r2SCAN+rVV10 predicts that InAlSb2 [R3m, No. 160] has a shear modulus of 27 GPa and a Young's modulus of 68 GPa.
PBEsol, with the gap widened to HSE06's predicts that Na2PdH4 [I4/mmm] (carriers: electrons) has an electronic permittivity with the gap widened to HSE06's of 3.2 and a static permittivity with the gap widened to HSE06's of 6.5.
HSE06 predicts that aragonite-type lanthanum orthoborate has a calculated least direct gap of 6.72 eV.
r2SCAN predicts that BaPd2P2 [I4/mmm, No. 139] has a shear modulus of 43 GPa and a Young's modulus of 114 GPa.
r2SCAN gives K2Sb4S7 [R-3m] (remark: the magnetic order is undecided) a magnetic moment of 0.04 μB/atom.
r2SCAN predicts that the (10-11) facet of NiAs-type PtSb has a surface energy of 0.78 J/m2.
HSE06 predicts that Zn4GeSiS4 [R3m, No. 160] (temperature: 300) has a lattice thermal conductivity in its best direction at 300 K by the Boltzmann equation in HSE06 of 24.41 W/(m K), a mean lattice thermal conductivity with one isotope of each element at 300 K by the Boltzmann equation in HSE06 of 24.95 W/(m K), a share of the heat-carrying phonons' scattering that is by four-phonon collisions at 300 K by the Boltzmann equation in HSE06 of 12.5 %, a free path beyond which half of the heat is carried at 300 K by the Boltzmann equation in HSE06 of 372.1 nm, a lattice thermal conductivity along a at 300 K by the Boltzmann equation in HSE06 of 24.41 W/(m K) and a lattice thermal conductivity along b at 300 K by the Boltzmann equation in HSE06 of 24.41 W/(m K).
r2SCAN predicts that GeSiO4 [C2221, No. 20] has a density of 3.17 g/cm³, an energy above competing phases of 51 meV/atom and a cohesive energy of 5.69 eV/atom.
HSE06 predicts that RbKAuSb [Pmmn, No. 59] has a calculated band gap of 1.54 eV.
r2SCAN+rVV10 predicts that NbNiTe5 [Cmcm, No. 63] has a bulk modulus of 38 GPa.
optB86b-vdW gives MoTeSe [P63mc, No. 186] a calculated band gap of 0.66 eV.
phonons alone in PBEsol, with the spins held in order, at 300 K predicts that Co7Pt6 [R-3m] has a phonon-limited mean free path of electrons at 300 K of 29.2 nm and a phonon-limited resistivity at 300 K of 9.05 μΩ cm.
evGW0 gives ScAsSe2S [Pnma, No. 62] a calculated band gap of 1.66 eV.
r2SCAN predicts that CuNiVO4 [Cmcm, No. 63] has a density of 5.30 g/cm³, an energy above competing phases of 22 meV/atom and a cohesive energy of 5.24 eV/atom.
r2SCAN+rVV10 predicts that Be3SiAs2Se2 [Pmc21, No. 26] has a formation energy of -0.60 eV/atom.
Boltzmann equation in PET-MAD, on a structure that the potential relaxed and DFT didn't predicts that ZnGa2ON2 [P3m1, No. 156] (temperature: 300, grain: 20) has a mean lattice thermal conductivity at 300 K by the Boltzmann equation in a learned potential of 65.60 W/(m K), a lattice thermal conductivity in its best direction at 300 K by the Boltzmann equation in a learned potential of 70.10 W/(m K), a lattice thermal conductivity in its worst direction at 300 K by the Boltzmann equation in a learned potential of 56.60 W/(m K), a ratio of the best direction's lattice thermal conductivity to the worst's at 300 K by the Boltzmann equation in a learned potential of 1.24, a mean lattice thermal conductivity with one isotope of each element at 300 K by the Boltzmann equation in a learned potential of 71.31 W/(m K) and a mean width of the phonons, as a share of their frequency, at 300 K by the Boltzmann equation in a learned potential of 0.62 %.
r2SCAN gives the (110) facet of Ba4Pd6Sb17 [I-43m, No. 217] (remark: perhaps lowered by a distortion) a surface energy of 0.12 J/m2.
r2SCANh, of the electrons alone, at long wavelengths gives RbLu7Ga6Si2O24 [C2] a refractive index of 1.793 and a birefringence of 0.075.
AMSET without the carriers' screening of phonons (r2SCAN's bands fitted to HSE06's, with spin-orbit coupling) gives Hg2GeTe4 [I-4, No. 82] (temperature: 600, bands: hse06, carriers: electrons, doping: 19) a mobility of electrons at 600 K by AMSET of 315 cm²/(V s), a mobility of electrons at 600 K by AMSET along the second-best axis of 320 cm²/(V s), a share of polar phonons in the pure crystal's scattering of electrons at 600 K of 94 %, a rate at which polar phonons scatter electrons in the pure crystal at 600 K of 41.0 per ps, a mobility with 10¹⁹ electrons per cm³ at 600 K by AMSET of 176 cm²/(V s) and a conductivity with 10¹⁹ electrons per cm³ at 600 K by AMSET of 283 S/cm.
r2SCAN+rVV10 predicts that AgBe2AlTe4 [I-4, No. 82] has a magnetic moment of 0.00 μB/atom.
r2SCAN+rVV10 predicts that Li5Ir4F [P2/m, No. 10] has a shear modulus of 49 GPa and a Young's modulus of 131 GPa.
r2SCAN+U predicts that MnPdO4 [P2/c, No. 13] has a volume of 9.8 Å³/atom.
r2SCAN predicts that Ca3Ta4Nb2O12 [Cmm2, No. 35] has a volume of 12.5 Å³/atom.
r2SCAN, from the optical spectrum gives Ca3NdO4 [R-3m] a plasma energy of the free electrons of 3.44 eV.